When GeSb2Te4(0001) (R-3m) grown on ZnTe(111)B (F-43m) is calculated with r2SCAN+rVV10 with HSE06 band edges (remark: this method missed its lab check), the valence offset (film less substrate) is -0.21 eV and the conduction offset (film less substrate) is -2.11 eV.
We ran HSE06 on ZnSiAs2(100) (I-42d) grown on Si3Ge(110) (P-4m2) [diamond structure (100)], coincidence cell 3 (remark: not checked against measurements) and found that its valence offset (film less substrate) is 0.07 eV.
We ran r2SCAN+rVV10 with HSE06 band edges on PbSe(110) (Fm-3m) grown on NbFeSb(110) (F-43m) (remark: this method missed its lab check) and found that its valence offset (film less substrate) is -0.07 eV and its conduction offset (film less substrate) is -1.17 eV.
When InN(0001)A (P63mc) grown on CdS(10-10) (P63mc) is calculated with r2SCAN+rVV10 with HSE06 band edges, the valence offset (film less substrate) is 0.74 eV and the conduction offset (film less substrate) is -0.77 eV.
When PbTe(110) (Fm-3m) grown on GaP(110) (F-43m) is calculated with r2SCAN+rVV10 with HSE06 band edges (remark: this method missed its lab check), the valence offset (film less substrate) is 0.11 eV and the conduction offset (film less substrate) is -1.89 eV.
We ran r2SCAN+rVV10 with HSE06 band edges on LaAsTe(001) (Pnma) grown on AlInAs2(001) (P-4m2) [zincblende (100)] and found that its valence offset (film less substrate) is -0.11 eV.
We ran r2SCAN+rVV10 with HSE06 band edges on R3m GeTe(11-20) on F-43m NbRuSb(110) (remark: this method missed its lab check) and found that its valence offset (film less substrate) is 0.46 eV and its conduction offset (film less substrate) is 0.07 eV.
When R-3m Bi2GeTe4(0001) on P63/mmc MoSe2(0001) is calculated with r2SCAN+rVV10 with HSE06 band edges (remark: this method missed its lab check), the valence offset (film less substrate) is 0.18 eV and the conduction offset (film less substrate) is -1.10 eV.
We ran r2SCAN+rVV10 with HSE06 band edges on BaAu2P4(001) (Fddd) grown on ScAuSn(110) (F-43m) and found that its valence offset (film less substrate) is -0.49 eV and its conduction offset (film less substrate) is 0.11 eV.
We ran HSE06 on ZnGeP2(101) (I-42d) grown on CuAlSe2(101) (I-42d), coincidence cell 2 (remark: this method missed its lab check) and found that its valence offset (film less substrate) is 0.20 eV and its conduction offset (film less substrate) is -0.24 eV.
We ran r2SCAN+rVV10 with HSE06 band edges on R3m GeTe(11-20) on Pbcn MgTe2O5(001) (remark: this method missed its lab check) and found that its valence offset (film less substrate) is 0.65 eV.
We ran r2SCAN+rVV10 with dielectric-dependent hybrid r2SCAN band edges on P-4m2 AlInAs2(001) [zincblende (100)] on I-42d MgGeAs2(001) (remark: not checked against measurements) and found that its valence offset (film less substrate) is 0.01 eV and its conduction offset (film less substrate) is -0.09 eV.
We ran r2SCAN+rVV10 with HSE06 band edges on Cmce P(010) on Im-3 IrSb3(110) and found that its valence offset (film less substrate) is -0.17 eV and its conduction offset (film less substrate) is -0.47 eV.
When MgSiAs2(001) (I-42d) grown on AlInAs2(001) (P-4m2) [zincblende (100)], coincidence cell 2 is calculated with r2SCAN+rVV10 with HSE06 band edges (remark: not checked against measurements), the valence offset (film less substrate) is -0.20 eV and the conduction offset (film less substrate) is 0.16 eV.
When ZrSiO4(110) (I41/amd) grown on SiO2(101) (I-42d) is calculated with r2SCAN+rVV10 with HSE06 band edges, the valence offset (film less substrate) is 0.74 eV and the conduction offset (film less substrate) is -0.60 eV.
When I-4 BAsO4(100) on P63mc BeO(10-10) is calculated with r2SCAN+rVV10 with HSE06 band edges, the valence offset (film less substrate) is -3.75 eV and the conduction offset (film less substrate) is -6.60 eV.
We ran r2SCAN+rVV10 with HSE06 band edges on Rb2S3(010) (Cmc21) grown on Cu2ZnSnS4(001) (I-4) and found that its valence offset (film less substrate) is -0.49 eV and its conduction offset (film less substrate) is 0.58 eV.
When ZnSnSb2(100) (I-42d) grown on GaSb(100) (F-43m), coincidence cell 2 is calculated with HSE06 (remark: not checked against measurements), the valence offset (film less substrate) is 0.07 eV.
When ZnGeAs2(100) (I-42d) grown on Si3Ge(110) (P-4m2) [diamond structure (100)], coincidence cell 3 is calculated with r2SCAN+rVV10 with HSE06 band edges (remark: not checked against measurements), the valence offset (film less substrate) is 0.34 eV and the conduction offset (film less substrate) is 0.54 eV.
When InGaP2(001) (P-4m2) [zincblende (100)] grown on CuBr(100) (F-43m), coincidence cell 2 is calculated with r2SCAN+rVV10 with dielectric-dependent hybrid r2SCAN band edges (remark: not checked against measurements), the valence offset (film less substrate) is -0.07 eV.
We ran r2SCAN+rVV10 with HSE06 band edges on BeO(10-10) (P63mc) grown on Bi2OS2(001) (P4/nmm) and found that its valence offset (film less substrate) is -2.94 eV and its conduction offset (film less substrate) is 5.99 eV.
When GaN(110) (F-43m) grown on Cu3VSe4(110) (P-43m) is calculated with r2SCAN+rVV10 with HSE06 band edges, the valence offset (film less substrate) is -1.12 eV and the conduction offset (film less substrate) is 0.18 eV.
When Imma Zn2SnO4(100) [spinel (110)] on Fddd BaAu2P4(001) is calculated with r2SCAN+rVV10 with HSE06 band edges, the valence offset (film less substrate) is -2.46 eV and the conduction offset (film less substrate) is -0.40 eV.
We ran r2SCAN+rVV10 with HSE06 band edges on P21/c TaON(100) on Pnma Cd2GeAs4(001) and found that its valence offset (film less substrate) is -2.43 eV and its conduction offset (film less substrate) is -0.09 eV.